DFT results

HSE06 predicts that an interstitially incorporated O₂ molecule in underdense amorphous InGaZnO₄ (density 5.24 g cm⁻³) (void-adjacent site where it sits as triplet O₂ in charge state 0, neither O bonded to a metal) (remark: a learned potential made the glass; not checked against measurements, and a related check on crystals missed; one site in one model; includes a lasting rearrangement of the glass) has a transition level below conduction band (0/-2) of 0.16 eV, a transition level below conduction band (0/-1) of 0.30 eV and a transition level below conduction band (-1/-2) of 0.02 eV.